r²SCAN+rVV10//rev-vdW-DF2 predicts that the elementary step BH2* + * → BH* + H* on Mo(111) (remark: not checked against measurements) has an energy change of the surface reaction, each species adsorbed on its own of 0.10 eV.
r²SCAN+rVV10//rev-vdW-DF2 gives cyclo[CH(O)CH2CH2CHCHCH]* → cyclo[CCHCH(O)CH2CH2CH]* + H* on Ru(0001) (remark: not checked against measurements) an energy change of the surface reaction, each species adsorbed on its own of 0.04 eV.
optB88-vdW//r²SCAN+rVV10 gives the reaction O-H* + Ru(dmpd)2 → O-Ru(dmpd)* + Hdmpd (Ru(dmpd)2 = bis(2,4-dimethylpentadienyl)ruthenium) at a full inhibitor layer of acetic acid (bound by AcOH + OH* → C2H3O2* + H2O; 3.4 per nm²) on amorphous SiO2 with 4.1 OH per nm² (1.45 nm² cell) (remark: not checked against measurements; one patch of a glass that a learned potential made; the slab has a lower form) a reaction energy to the adsorbed products, relative to the separated reactants of 0.03 eV and a ΔEr for non-interacting reactants going to non-interacting products of 0.37 eV.